Computed values

- Zr₃TiTe₈ (space group C2/m, no. 12), neutral tellurium vacancy (site 4 of 4), 24 atoms per supercell: r²SCAN+D3(BJ) average displacement of first-nearest-neighbor atoms away from the defect site 0.036 Å, maximum host-atom displacement 0.042 Å
- Ca4HfPtO8 (space group P2/m): r2SCAN meta-GGA density ρ 6.097 g/cm3, average nearest-neighbor distance ⟨d_NN⟩ 2.142 Å, lattice parameter a 5.728 Å, b 3.247 Å, c-axis length 9.692 Å, β (conventional cell) 90.65 degrees
- Ba₂SrTeO₆ (space group R3̄, no. 148): HSE06 hybrid DFT calculated widest band gap in the vicinity of the Fermi level 5.298 eV, calculated occupied-unoccupied gap 5.298 eV
- K₃Rb₅Pd₄S₄Se₄ (space group P1, no. 1): r2SCAN meta-GGA heat of formation -1.06 eV atom⁻¹
- WAl4 (space group P1): HSE06 hybrid DFT DOS near E_F (about ±0.4 eV) 0.248 states/eV per atom
- ScNb₂Si₂ (space group P4/mbm, no. 127): r²SCAN+D3(BJ)-ATM heat of formation -0.80 eV atom⁻¹
- HfSnPtS₆, antimony incorporated on the platinum sublattice in a sheet, 1/4 substitution: HSE12 ionization potential (IP) 6.03 eV
- Sc3Cu6Ga5 (space group C2/m), neutral Ga vacancy (5-fold site), 28-atom cell: SOGGA DOS near E_F (about ±0.4 eV) 0.519 states/eV per atom
- RbKI2O6 (space group Pm), neutral H interstitial, 30-atom cell: DFT (PBEsol) (remark: doubtful: two programs disagree under PBEsol) largest local spin magnetic moment μ_spin 0.674 μB
- Sr₄Ti₂MoRuO₁₂ (space group I4/mmm, no. 139): SevenNet-0 (machine-learned potential) maximum zone-centre vibrational frequency of the computational cell 733.1 1/cm, mixing energy relative to Sr₂TiRuO₆ and Sr₂TiMoO₆ in the P4/mmm structure -4.580 meV per atom
- keatite (SiO2) (space group P43212), Zn substituting for Si (site 1 of 2), 1 in 12: N12 substitutional energy 9.38 eV
- Y₄RhNi (010) (space group C2/c, no. 15), t_film = 13.1 Å: HSE06 hybrid DFT DOS near E_F (about ±0.2 eV) 0.847 states/eV per atom
- Ti₂InN (112̄0) (space group R3m, no. 160), t_film = 7.6 Å: r²SCAN+SOC calculated band gap 0.00 eV [expt.: bulk Ti2InN (Cr2AlC type, P63/mmc): band gap 0 eV (a metal, no gap)]
- Sn5Ge8C (space group Cm), In substituting for Sn (site 5 of 5), 1 in 15: r2SCAN meta-GGA lattice parameter a 7.163 Å, b 4.134 Å, c-axis length 23.96 Å, mean dopant-site bond length (CN = 4) 2.588 Å, relative change in mean atomic volume -0.203 %
- CaCdV₂O₇ (space group C2, no. 5): r2SCAN meta-GGA Debye temperature from elastic wave velocities 385.5 K
- Ba2VN3 (space group Cmce), As substituting for N (site 2 of 3), 1 in 12: MACE-MPA-0 (machine-learned potential) substitutional energy 1.03 eV
- Ga₂AlPAs₂ (space group Imm2, no. 44): WC+SOC calculated minimum direct energy gap 1.023 eV
- Sn₅S₆ (010) (space group C2/m, no. 12), t_film = 16.9 Å: r2SCAN meta-GGA ionization potential (IP) 5.05 eV
- Ta₂CSb₂ (space group R3̄m, no. 166), ultrathin sheet, 1 ML: optB88-vdW DOS near E_F (about ±0.2 eV) 0.434 states/eV per atom
- CaZnSi (space group P63/mmc), Li substituting for Zn, 1 in 8: PET-OMat-S (machine-learned potential) substitutional energy 0.41 eV
- BaPd3Ga4 (space group P4/mmm), Zn substituting for Ga, 1 in 16: PET-OMat-S (machine-learned potential) substitutional energy 0.33 eV
- CdZnS2 (space group Cm): PET-MAD-S 1.6 (machine-learned potential) cell volume per atom 22.3 Å^3/atom
- Ca₂Rh₂Zn (space group C2/c, no. 15): r2SCAN meta-GGA heat of formation -0.46 eV atom⁻¹
- Mn₂AuC (112̄0) (space group R3̄m, no. 166), t_film = 7.2 Å: WC (remark: doubtful: it includes the strain energy of another functional's geometry) surface energy 2.36 J m-2
- PdZrAs₂ (101) (space group P4/nmm, no. 129), t_film = 14.2 Å: r²SCAN+SOC work function 4.85 eV
- CoPdSb₂ (101̄0) (space group P3̄m1, no. 164), t_film = 17.1 Å: r2SCAN meta-GGA average nearest-neighbor distance ⟨d_NN⟩ 2.564 Å, distance between the top and bottom atomic planes of the slab 15.82 Å, shortest interatomic distance 2.470 Å
- α-La₂W₂O₉, tantalum incorporated on the tungsten sublattice (5-fold site), 1/4 substitution: DFT (PBEsol) total magnetization of the cell 1 μB, largest local spin magnetic moment μ_spin 0.372 μB
- Si (010) (space group P2₁/m, no. 11), film thickness: 9.6 Å, termination: H: HSE06 hybrid DFT calculated band gap 2.33 eV [expt.: bulk Si (crystalline, Fd-3m): band gap 1.1 eV]
- Lu₄Hf₃O₁₂ (space group P1̄, no. 2), selenium incorporated on the oxygen sublattice (site 6 of 6), 1/24 substitution: DFT (PBEsol) calculated widest band gap in the vicinity of the Fermi level 3.158 eV, calculated occupied-unoccupied gap 3.158 eV
- Hf3NbCN2 (space group I4mm), (100) surface, 9.0 Å film: r2SCAN meta-GGA work function 2.98 eV
- In2AsSb (space group Pmc21), neutral In-on-Sb antisite, 32-atom cell: r2SCAN meta-GGA average displacement of first-nearest-neighbor atoms away from the defect site -0.019 Å, maximum host-atom displacement 0.251 Å
- LiH3NI (space group P21), neutral H vacancy (site 3 of 3), 24-atom cell: PBEsol+D3(BJ) total magnetization of the cell 1 μB